| crystal | symmetry | theory | result |
|---|---|---|---|
| Ge2OF5 | #12 | r²SCAN | conduction-band effective mass 0.58 m₀ |
| Cs2PdCl2F2 | #65 | r2SCAN+rVV10 | energy separation ΔE to the next valence band 0.14 eV |
| Mg3Pd3Al intermetallic | #166 | r²SCAN | intensity reflection coefficient at 450 nm 43 %; intensity reflection coefficient at 550 nm 74 %; intensity reflection coefficient at 633 nm 81 %; intensity reflection coefficient at 650 nm 81 % |
| Ba4CaPu3O12 (barium calcium plutonium oxide) | #12 | r2SCAN+U | E_hull 0.0 meV/atom; ρ 7.59 g cm⁻³ |